Calculated properties

compound, symmetry, case, method, density of states N(E) averaged over approximately E_F ± 0.4 eV [states/eV per atom]
Rh4Ni3PtGe4, P-43m, at 12 GPa, vdW-DF-cx, 0.425